When Al₂PdIrSr in P4/nmm is calculated with r2SCAN, the average Bader charge of Sr is 1.39 e, the average Bader charge of Ir is -3.20 e, the average Bader charge of Pd is -1.61 e and the average Bader charge of Al is 1.71 e.
When CoYB in P4/nmm is calculated with r²SCAN+rVV10, the average Bader charge of Y is 1.25 e, the average Bader charge of Co is -0.26 e and the average Bader charge of B is -0.99 e.
When SrEuCu2S2F2 in P4mm is calculated with r2SCAN, the average Bader charge of Sr is 1.62 e, the average Bader charge of Eu is 1.59 e, the average Bader charge of Cu is 0.42 e, the average Bader charge of S is -1.17 e and the average Bader charge of F is -0.85 e.
When HgPbAg₂Br₆ in R3 is calculated with r²SCAN+rVV10, the average Bader charge of Ag is 0.53 e, the average Bader charge of Pb is 1.20 e, the average Bader charge of Hg is 0.78 e and the average Bader charge of Br is -0.51 e.
We ran r2SCAN on Mg8PdAu2 in C2/m and found that its average Bader charge of Mg is 1.45 e, its average Bader charge of Pd is -4.13 e and its average Bader charge of Au is -3.73 e.
When Ru₂NaO₄ in Pnma is calculated with r2SCAN, the average Bader charge of Na is 0.88 e, the average Bader charge of Ru is 1.66 e and the average Bader charge of O is -1.05 e.
When NpTl₂I₂Cl₄ in I4/mmm is calculated with r²SCAN+U, the average Bader charge of Tl is 0.75 e, the average Bader charge of Np is 2.21 e, the average Bader charge of I is -0.54 e and the average Bader charge of Cl is -0.66 e.
When SrNi2F8 in C2 is calculated with r²SCAN+U, the average Bader charge of Sr is 1.77 e, the average Bader charge of Ni is 1.75 e and the average Bader charge of F is -0.66 e.
We ran r²SCAN+rVV10 on C₁₂H₉ClMnN₈ in P1̄ and found that its average Bader charge of Mn is 1.53 e, its average Bader charge of C is 0.18 e, its average Bader charge of N is -0.53 e, its average Bader charge of H is 0.10 e and its average Bader charge of Cl is -0.25 e.
When Sr₃Cs₂Cl₈ in C2/m is calculated with r²SCAN+rVV10, the average Bader charge of Cs is 0.88 e, the average Bader charge of Sr is 1.62 e and the average Bader charge of Cl is -0.83 e.
We ran r2SCAN on Pt₃PdSb₂ in C2/m and found that its average Bader charge of Pd is -0.09 e, its average Bader charge of Pt is -0.52 e and its average Bader charge of Sb is 0.83 e.
When CsAg2CrCl8 in P-1 is calculated with r²SCAN+U+rVV10, the average Bader charge of Cs is 0.89 e, the average Bader charge of Ag is 0.84 e, the average Bader charge of Cr is 1.66 e and the average Bader charge of Cl is -0.53 e.
When SnGaBa in P6̄m2 is calculated with r2SCAN, the average Bader charge of Ba is 1.22 e, the average Bader charge of Ga is -0.50 e and the average Bader charge of Sn is -0.72 e.
When C₁₅H₁₅ClF₃NO₃S in P1̄ is calculated with r²SCAN+rVV10, the average Bader charge of F is -0.68 e.
When Ba3PdCu in P21/m is calculated with r2SCAN, the average Bader charge of Ba is 0.90 e, the average Bader charge of Pd is -1.77 e and the average Bader charge of Cu is -0.94 e.
When C₁₈H₁₂CuS₁₂ in P1̄ is calculated with r²SCAN+rVV10, the average Bader charge of Cu is 0.66 e, the average Bader charge of C is -0.19 e, the average Bader charge of H is 0.04 e and the average Bader charge of S is 0.19 e.
We ran r²SCAN+U on K₂FeC₂O₆ in C2/m and found that its average Bader charge of K is 0.87 e, its average Bader charge of Fe is 1.58 e, its average Bader charge of C is 2.35 e and its average Bader charge of O is -1.33 e.
We ran r²SCAN+rVV10 on InCuP₂Se₆ in P3̄1c and found that its average Bader charge of Cu is 0.48 e, its average Bader charge of In is 1.20 e, its average Bader charge of P is 0.40 e and its average Bader charge of Se is -0.41 e.
We ran r2SCAN on CaNF in C2/m and found that its average Bader charge of Ca is 1.61 e, its average Bader charge of N is -0.75 e and its average Bader charge of F is -0.86 e.
We ran r2SCAN on Sn₃Pd₄Ca₂ in Cmce and found that its average Bader charge of Ca is 1.40 e, its average Bader charge of Pd is -0.83 e and its average Bader charge of Sn is 0.17 e.
When Bi₂BaB₄O₁₀ in P2₁/c is calculated with r2SCAN, the average Bader charge of Ba is 1.67 e, the average Bader charge of Bi is 1.99 e, the average Bader charge of B is 2.42 e and the average Bader charge of O is -1.53 e.
We ran r²SCAN+U on Co₃La₄O₉ in Pnma and found that its average Bader charge of La is 2.11 e, its average Bader charge of Co is 1.30 e and its average Bader charge of O is -1.37 e.
When Pr3SiN3Se2 in R-3 is calculated with r2SCAN, the average Bader charge of Pr is 1.97 e, the average Bader charge of Si is 3.15 e, the average Bader charge of N is -2.12 e and the average Bader charge of Se is -1.35 e.
We ran r2SCAN on ZnV₂Ti₃ in P4/mmm and found that its average Bader charge of Ti is 0.87 e, its average Bader charge of V is -0.70 e and its average Bader charge of Zn is -1.19 e.
When FeMgCaNaSi₄O₁₂ in C2 is calculated with r²SCAN+U, the average Bader charge of Na is 0.89 e, the average Bader charge of Ca is 1.63 e, the average Bader charge of Mg is 1.77 e, the average Bader charge of Fe is 2.01 e, the average Bader charge of Si is 3.32 e and the average Bader charge of O is -1.63 e.
We ran r²SCAN+rVV10 on ScCaKCl₆ in P3̄1c and found that its average Bader charge of K is 0.88 e, its average Bader charge of Ca is 1.60 e, its average Bader charge of Sc is 2.03 e and its average Bader charge of Cl is -0.75 e.
When Sn₆Se₅S in C2/m is calculated with r²SCAN+rVV10, the average Bader charge of Sn is 0.94 e, the average Bader charge of Se is -0.92 e and the average Bader charge of S is -1.04 e.
When Cu₃SrSi₂ in C2/m is calculated with r2SCAN, the average Bader charge of Sr is 1.34 e, the average Bader charge of Cu is -0.19 e and the average Bader charge of Si is -0.38 e.
We ran r2SCAN on Mg₅Sc in C2/m and found that its average Bader charge of Sc is 0.84 e and its average Bader charge of Mg is -0.17 e.
When GaYTl₂Cl₆ in R3̄ is calculated with r²SCAN+rVV10, the average Bader charge of Tl is 0.78 e, the average Bader charge of Y is 2.16 e, the average Bader charge of Ga is 0.77 e and the average Bader charge of Cl is -0.75 e.
We ran r2SCAN on In₆MgCa in P6̄m2 and found that its average Bader charge of Ca is 1.29 e, its average Bader charge of Mg is 1.41 e and its average Bader charge of In is -0.45 e.
We ran r²SCAN+rVV10 on AlIn₂Se₄ in I4̄2m and found that its average Bader charge of In is 1.01 e, its average Bader charge of Al is 2.21 e and its average Bader charge of Se is -1.06 e.